First-principles data

* amorphous (SnO2)0.66(WO3)0.18(GeO2)0.16: r²SCAN+rVV10 (remark: a learned potential made the glass) Cahill-Pohl minimum thermal conductivity at 300 K 0.79 W/(m K), Cahill-Pohl minimum thermal conductivity at high temperature 0.85 W/(m K), longitudinal speed of sound 4.19 km/s, transverse speed of sound 2.33 km/s
* amorphous Ta57Hf36Si7 oxide: r²SCAN+rVV10 (remark: a learned potential made the glass) Cahill-Pohl minimum thermal conductivity at 300 K 0.80 W/(m K), Cahill-Pohl minimum thermal conductivity at high temperature 0.87 W/(m K), longitudinal speed of sound 4.29 km/s, transverse speed of sound 2.29 km/s